DFT results

magnesium orthogermanate (No. 164) by GGA-PBEsol → electron effective mass 0.37 m_e
H₃OBr (No. 160), 2D slab, number of layers: 2 by HSEsol → electron effective mass 0.49 m_e
Ca₂WSeO₈ (No. 13) by GGA-PBEsol → electron effective mass 1.08 m_e
HfSnPtS6 (P312) by LDA → electron effective mass 0.98 m_e
Cu₂HfSe₃ (No. 11), 2D slab, 1 layer thick by r2SCAN+D3(BJ)-ATM → electron effective mass 0.31 m_e
Li₃Hg₂In₃Se₃S₅ (No. 1) by HISS → electron effective mass 0.22 m_e
Ga7BIn4P8As4 (Fmm2) by GGA-PBEsol → electron effective mass 0.10 m_e
Na₃WO₃F₃ (No. 146) by HLE17 → electron effective mass 4.37 m_e
Hf₃PtSe₈ (No. 12) by r2SCAN+D3(BJ) → electron effective mass 0.42 m_e
LuAlF₆ (No. 225) by r²SCAN → electron effective mass 0.60 m_e
magnesium zirconium trioxide (No. 62) by r²SCAN → electron effective mass 1.13 m_e
Ba2SiTe4 (Ama2) by TASK → electron effective mass 0.44 m_e
Hf2ZrTiS8 (Pm) by vdW-DF2 (remark: doubtful) → electron effective mass 0.77 m_e
NdBr3 (Cmcm), sheet, 2 layers by HSE06+D3(BJ) (remark: doubtful) → electron effective mass 6.00 m_e
Sr2Ag4TeS3 (Amm2) by GGA-PBEsol (remark: doubtful: it relaxed to a cell whose proportions differ from the given one's by over 8%) → electron effective mass 0.13 m_e
CuAgHgSiS₄ (No. 82) by GGA-PBEsol → electron effective mass 0.11 m_e
Hg₂Ge₂P₃As (No. 5) by HSE12 → electron effective mass 0.05 m_e
AlGa3S6 (Cm) by r²SCAN (remark: doubtful) → electron effective mass 0.53 m_e
Na₂CdSiSe₄ (No. 121) by LDA (remark: doubtful) → electron effective mass 0.18 m_e
LiSnBr₃ (No. 36), 2D slab, 1 layer thick by r2SCAN+rVV10 → electron effective mass 0.54 m_e
CaZnP (No. 12) by HSE → electron effective mass 0.48 m_e
Cu₂CdSiS₂Se₂ (No. 1) by r²SCAN → electron effective mass 0.16 m_e
Ag₂TlAlS₄ (No. 82) by OFR2 → electron effective mass 0.12 m_e
In₂AlAs₂Sb (No. 8) by TASK → electron effective mass 0.08 m_e
Ca₄BiTe₂Br (No. 66) by r²SCAN → electron effective mass 0.35 m_e
SnB₂O₃F₂ (No. 157) by optB86b-vdW → electron effective mass 1.12 m_e
FrLiZnSe₂ (No. 119) by HSE → electron effective mass 0.18 m_e
Mg2SiO4 (Fd-3m) by revTPSS → electron effective mass 0.37 m_e
Ag₃TeSeS₂F (No. 8) by LDA (remark: doubtful) → electron effective mass 0.40 m_e
Cs2LiAgBr2Cl2 (Pmm2) by r²SCAN → electron effective mass 0.39 m_e
Ag4Hg2SeSI4 (Cm) by mBJ → electron effective mass 0.37 m_e
NaBeP (No. 187) by mTASK (remark: doubtful) → electron effective mass 0.74 m_e